Compound, Case, Theory, Remark, Result
single WS₂ sheet, "one impact of a neutral 25 eV Ar atom, 0° incidence, aimed 0.1 Å from the midpoint of the widest opening between the uppermost atoms, line of flight 1.73 Å from a top-layer S atom and 1.87 Å from a second top-layer S atom, T_slab = 0 K", r²SCAN molecular dynamics, "not checked against measurements; one trajectory, not a mean", final kinetic energy of the scattered Ar atom 11.64 eV; fraction of incident energy retained by the reflected Ar 46.5 %; angle of emergence of the backscattered Ar from the normal 2 °; scattering angle θ of reflected argon (from the direction of incidence) 178 °
uncovered W(110) substrate, "one impact of a neutral 50 eV Ar atom, θ = 0°, trajectory passing 1.57 Å from one outermost W and 1.69 Å from a second outermost W, substrate at 0 K", RPBE molecular dynamics, "not checked against measurements; one trajectory, not a mean", final kinetic energy of the scattered Ar atom 13.72 eV; fraction of incident energy retained by the reflected Ar 27.4 %
β-Si₃N₄(0001) with 6.0 NH₂ and 6.0 NH per nm² after 4.0 NH₂ per nm² were exchanged for F, "one impact of a neutral 50 eV Ar atom, incident along the normal, aimed at a point 0.1 Å from the highest Si atom, on a line that passes 0.54 Å from H 0.8 Å above the top and 0.95 Å from N at the top, slab at 0 K", r²SCAN molecular dynamics, "not checked against measurements; one trajectory, not a mean", final kinetic energy of the scattered Ar atom 3.03 eV; fraction of incident energy retained by the reflected Ar 6.1 %; kinetic energy of the H2 ejected from the front 1.33 eV; exit angle of the H2 ejected from the front (from the normal) 36 degrees; rotational and vibrational kinetic energy of the H2 ejected from the front (as it comes clear) 0.82 eV; angle of emergence of the backscattered Ar from the normal 31 °